When B substituting for Al in gamma-TiAl (P4/mmm) (25% B) is calculated with PBE, the DOS within ~0.4 eV of E_F is 0.800 states/eV per atom. When a substitutional P impurity at the Se site (next to 3 W) in hexagonal NbWSe4 (P-6m2) (P doping level: 25%) is calculated with optB88-vdW (remark: doubtful), the DOS within ~0.4 eV of E_F is 0.668 states/eV per atom. We ran PBE on Sb substituting for Ir in WIrO4 (I41md) (12.5% Sb) and found that its DOS within ~0.4 eV of E_F is 0.477 states/eV per atom. When a neutral Sn interstitial in α-SnO (P4/nmm) (32-atom cell) is calculated with r2SCAN+rVV10, the DOS within ~0.4 eV of E_F is 0.113 states/eV per atom. When CrSi2-type NbGe2 is calculated with PW91, the DOS within ~0.4 eV of E_F is 0.366 states/eV per atom. We ran PBE on Pd2GeSi (Pmc21) and found that its DOS within ~0.4 eV of E_F is 0.278 states/eV per atom. We ran LAK on a neutral native C interstitial in rhombohedral ZrNbC2 (R-3m) (calculated in a cell of 28 atoms) and found that its DOS within ~0.4 eV of E_F is 0.246 states/eV per atom. We ran PBE on a neutral vacancy on the P sublattice in orthorhombic AlB2N2P (Imm2) (calculated in a cell of 30 atoms) and found that its DOS within ~0.4 eV of E_F is 0.120 states/eV per atom.